compound	space group	system	theory	volume [Å³ per atom]
ordered Ga1.5Al0.5O3	No. 8	-	GFN1-xTB (tight binding)	11
SrAl2TiO6	No. 155	P = 3 GPa	vdW-DF	11
L11 PtPd	R-3m	-	PET-MAD-S 1.6 (machine-learned potential)	15
Ga2InBAs4	Pm	-	DFT (PBEsol)	21